zinc-blende GaAs [F-43m, No. 216], vacant As site (Va_As), charge +2, spin 1/2, about C3v symmetry, nucleus: As with 4 Ga at 2.41 to 2.48 Å, 2.41 Å from the atom with the most spin, mean of 3 alike
functional: r2SCAN on HSE06 geometries
remark: this charge is never the stable one; the isotropic part lacks core polarization; in a test radical the isotropic part was over 25% off the all-electron value
Fermi contact hyperfine constant of ⁷⁵As: 4.91 MHz
axial component T of the As-75 hyperfine tensor (A∥ = a_iso + 2T): 6.28 MHz